DFT results

Compound	Space group	System	Functional	Remark	E_form [eV]
YbNi4P2	P42/mnm, tetragonal	neutral phosphorus vacancy defect, vs. pure elements, 28 atoms/cell	PET-OMat-S (machine-learned potential)	-	3.11
Sr2AuAg3Al4	P-4m2	neutral Ag-on-Al antisite (site 2 of 3), 30-atom cell, from the pure elements	HSE06	doubtful: it includes the strain energy of another functional's geometry	0.39